DD-PBE0 on HSE06 geometries gives substitutional Mg on the Si site in β-trisilicon tetranitride (charge state -1, total spin 1/2, point group approx. Cs) an integrated spin density summed over all Mg sites of 0.00 electrons, an integrated spin density summed over all N sites of 0.99 electrons and an integrated spin density summed over all Si sites of 0.01 electrons.